Simulation summary

The (001) surface of Ni3Cd2Sn2 (C2/m) (4.9 Å film) was studied in DFT (PBE), where its mean distance to the nearest neighbour equals 2.572 Å, its distance between the film's outermost nuclei equals 3.031 Å and its shortest distance between two atoms equals 2.532 Å. A (101)-oriented surface of Pt$_3$Al (I4/mcm) (thickness t = 8.9 Å) was studied in DFT (PBEsol), where its mean distance to the nearest neighbour equals 2.660 Å, its distance between the film's outermost nuclei equals 6.655 Å and its shortest distance between two atoms equals 2.649 Å. Within DFT (PBE), a (100) film of WMoSi4 (about 8 Å thick ({001} on the underlying tetragonal axes), with As for the outermost Si) is found to have a mean distance to the nearest neighbour of 2.631 Å, a height between the outermost atoms of 6.847 Å and a distance from a replaced site to the nearest atom of the rest of the film of 2.696 Å. A (11$\bar{2}$0)-oriented surface of Al$_2$PSb (P3m1) (thickness t = 8.2 Å) was studied in DFT (PBEsol), where its mean distance to the nearest neighbour equals 2.416 Å, its distance between the film's outermost nuclei equals 7.265 Å and its shortest distance between two atoms equals 2.318 Å.